crystal	space group	case	functional	mean atomic volume [Å3/atom]
CdAl4O7 (cadmium aluminum oxide)	C2/c, #15	-	HSE06	12.2
ordered Hf0.25Zr0.25Ti0.5NiGe	Pm, #6	-	r2SCAN	15.7
Ba4Hf3PbO12 (barium hafnium lead oxide)	P4/mmm, #123	-	SevenNet-l3i5 (machine-learned potential)	15.3
ScTa2Al4 intermetallic	I4/mmm, #139	-	HSE06	17.6
TlGaF6 (thallium gallium fluoride)	R-3, #148	-	SevenNet-0 (machine-learned potential)	14.7
Au2RbAsSe4	I222, #23	pressurized to 1.5 GPa	r2SCAN	28.3
Tl2HSeBr	P21/m, #11	(001) plane strained biaxially by -1.2%	r2SCAN+rVV10	26.6
ordered Mg0.5Cd0.5S0.25Te0.75	Cm, #8	(001) plane strained biaxially by -2.4%	PET-MAD-S 1.6 (machine-learned potential)	30.9
WPtCu intermetallic	P4/nmm, #129	(110) plane strained biaxially by +1%	HSE06	14.4
CoPt2Al4 intermetallic	R-3m, #166	-	AM05	14.5
ordered Cd0.125Hg0.5Zn0.375S	P3m1, #156	-	LDA	22.3
PdAu3	I4/mmm	-	MACE-MPA-0 (machine-learned potential)	17.3